Ti4C2AsP [P-6m2], (11-20) surface, 4.7 Å film by r2SCAN+SOC (remark: doubtful) -> density of states within about 0.2 eV of the Fermi level 0.425 states/eV per atom
Ti4GaGeN2 [P-6m2] by PET-OMAD-S (machine-learned potential) -> volume 12.5 Å³/atom
Ru4Ir [R-3m] by r2SCAN -> density of states within about 0.2 eV of the Fermi level 0.966 states/eV per atom
RuAsSe [P2<sub>1</sub>/c], (001) surface, 11.3 Å thick film by r2SCAN -> surface energy 1.02 J/m2
ScAgSe<sub>2</sub> [P-3m1], Hg<sub>Ag</sub>, 1-in-9 replacement by PBEsol -> computed gap between filled and empty levels 0.000 eV
ordered Ta<sub>1.6</sub>Nb<sub>0.4</sub>C [P-1], Mn<sub>Ta</sub> (site 1 of 4), 1-in-16 replacement by r2SCAN -> density of states within about 0.4 eV of the Fermi level 0.302 states/eV per atom, spin polarisation near the Fermi level 11.95 %, net spin moment of the cell 2.799 μB, largest spin moment on one atom 3.124 μB
Cs2CuAs [Cmcm] by HSE06 -> computed band gap 1.74 eV
Mn<sub>2</sub>Pd<sub>4</sub>SnSb [R-3m], Cd<sub>Sb</sub>, 1-in-4 replacement by r2SCAN -> lattice constant a 4.524 Å, lattice constant c 22.18 Å, mean distance from the doped site to its 8 nearest neighbours 2.807 Å, change in volume per atom -0.603 %